DFT results

At the r2SCAN+rVV10 level, Cs3Ag2BaBr9 (P-3m1) shows a mean Cs Bader volume of 41.1 Å³, a mean Ag Bader volume of 17.1 Å³, a mean Ba Bader volume of 26.4 Å³ and a mean Br Bader volume of 38.9 Å³.